Calculated properties

GaZnY$_2$SiAsO$_2$ (space group #160)
functional: r2SCAN+rVV10
enthalpy of formation: -1.89 eV atom⁻¹

TiHf$_2$O$_6$ (space group #88)
functional: r²SCAN
calculated density: 8.57 g/cc
energy relative to competing phases: 35 meV per atom
cohesive energy of the solid: 7.44 eV atom⁻¹